Pt₂Co₃Re₃ (P6̄m2) was studied in DFT-PBE, where its density of states within about 0.2 eV of the Fermi level equals 0.950 states/eV per atom, its spin polarisation near the Fermi level equals -20.49 % and its largest spin moment on one atom equals 0.907 μB.

Within r²SCAN+D3(BJ), Sb₂GaP₂As (P3m1) is found to have a density of states within about 0.2 eV of the Fermi level of 0.185 states/eV per atom.

Within DFT-PBEsol, ZrTaC₂ (R3̄m) (lattice parameters set to HfZrC₂ values) is found to have a density of states within about 0.2 eV of the Fermi level of 0.266 states/eV per atom.

Within DFT-PBE, Ir₂WTi (P4/mmm) is found to have a density of states within about 0.2 eV of the Fermi level of 0.841 states/eV per atom and a mean Fermi velocity of 4.462 10⁵ m/s.

Within DFT-PBE, Ti₂Zr (P6/mmm) ((0001) in-plane biaxial strain of +0.5%) is found to have a density of states within about 0.2 eV of the Fermi level of 1.081 states/eV per atom and a mean Fermi velocity of 2.446 10⁵ m/s.

A sheet of TiSe₂ (ε_biax = +2% in plane) was studied in DFT-PBE (remark: doubtful), where its density of states within about 0.2 eV of the Fermi level equals 0.221 states/eV per atom.

Within DFT-PBE, InBSb₂ (P3m1) (at 4.5 GPa) is found to have a density of states within about 0.2 eV of the Fermi level of 0.290 states/eV per atom and a mean Fermi velocity of 5.431 10⁵ m/s.

Sn7C (P-43m) (-1.5% biaxial strain in the (001) plane) was studied in DFT-PBE, where its density of states within about 0.2 eV of the Fermi level equals 0.354 states/eV per atom, its energy relative to the unstrained cell equals 1.717 meV/atom and its mean in-plane stress, positive in tension equals -0.666 GPa.

Within DFT-PBE, cubic perovskite NbBaO₃ (Pm3̄m) (uniaxially strained by +0.75% along [110]) is found to have a density of states within about 0.2 eV of the Fermi level of 0.259 states/eV per atom, an energy relative to the unstrained cell of 0.543 meV/atom and a uniaxial stress, positive in tension of 1.595 GPa.

Co₂Fe₃ (Fmmm) was studied in DFT (LDA), where its density of states within about 0.2 eV of the Fermi level equals 1.321 states/eV per atom, its spin polarisation near the Fermi level equals -32.13 % and its largest spin moment on one atom equals 2.351 μB.

Within DFT-PBEsol, NiPtCoFe (P4mm) is found to have a density of states within about 0.2 eV of the Fermi level of 0.924 states/eV per atom, a mean Fermi velocity of 2.626 10⁵ m/s, a spin polarisation near the Fermi level of -63.61 % and a largest spin moment on one atom of 2.825 μB.

VPbGe₂ (R3m) was studied in DFT-PBE (remark: not the ground state), where its density of states within about 0.2 eV of the Fermi level equals 0.740 states/eV per atom, its mean Fermi velocity equals 3.177 10⁵ m/s, its spin polarisation near the Fermi level equals 7.90 % and its largest spin moment on one atom equals 1.986 μB.

Al₄Ni₃Pt (Cmmm) (+3% shear deformation between [001] and [010]) was studied in rev-vdW-DF2, where its density of states within about 0.2 eV of the Fermi level equals 0.370 states/eV per atom.

Within DFT-PBEsol, MoNbO₅ (Amm2) ((010) in-plane biaxial strain of -1%) is found to have a density of states within about 0.2 eV of the Fermi level of 0.266 states/eV per atom, a spin polarisation near the Fermi level of 20.19 %, an energy relative to the unstrained cell of 3.511 meV/atom and a mean in-plane stress, positive in tension of -4.027 GPa.

Within DFT-PBEsol, VTi₂HfSi₄ (Pmm2) (at 4 GPa) is found to have a density of states within about 0.2 eV of the Fermi level of 0.549 states/eV per atom.

Within DFT-PBE, WRuIrCo (Pmmm) (-0.75% uniaxial strain along [100]) is found to have a density of states within about 0.2 eV of the Fermi level of 0.513 states/eV per atom and a mean Fermi velocity of 4.755 10⁵ m/s.

Within DFT (LDA), FeTiLa₂O₆ (P4/mmm) is found to have a density of states within about 0.2 eV of the Fermi level of 0.388 states/eV per atom and a spin polarisation near the Fermi level of -55.64 %.

Within PBE+D3(BJ), SnZrTe₄ (P3m1) ((0001) in-plane biaxial strain of +1.6%) is found to have a density of states within about 0.2 eV of the Fermi level of 0.382 states/eV per atom, an energy relative to the unstrained cell of 3.523 meV/atom and a mean in-plane stress, positive in tension of 1.186 GPa.

Within DFT-PBEsol, TaNbC2 (P-6m2) is found to have a density of states within about 0.2 eV of the Fermi level of 0.447 states/eV per atom.

Zr₂CTl MAX phase was studied in DFT-PBEsol, where its density of states within about 0.2 eV of the Fermi level equals 0.307 states/eV per atom, its shear modulus (Hill average) equals 82.66 GPa, its Young's modulus (Hill average) equals 204.2 GPa, its elastic constant C11 equals 264.9 GPa, its elastic constant C12 equals 72.04 GPa and its elastic constant C13 equals 64.50 GPa.

TiCuBaO₄ (I4mm) (at 8 GPa) was studied in DFT-PBEsol, where its density of states within about 0.2 eV of the Fermi level equals 0.091 states/eV per atom.

TiBiO3 (Pm-3m) was studied in DFT-PBE, where its density of states within about 0.2 eV of the Fermi level equals 0.490 states/eV per atom, its spin polarisation near the Fermi level equals 5.60 %, its largest spin moment on one atom equals 0.135 μB, its shear modulus (Hill average) equals 43.86 GPa, its Young's modulus (Hill average) equals 121.5 GPa and its elastic constant C11 equals 272.1 GPa.

ordered Sn₀.₁₂₅Si₀.₈₇₅ (R3m) (lattice parameters set to GeSi₇ values) was studied in DFT-PBEsol, where its density of states within about 0.2 eV of the Fermi level equals 0.106 states/eV per atom.

Sn₂Cu₃Ag₃ (Amm2) ((010) in-plane biaxial strain of -1%) was studied in DFT-PBE, where its density of states within about 0.2 eV of the Fermi level equals 0.297 states/eV per atom and its mean in-plane stress, positive in tension equals -0.849 GPa.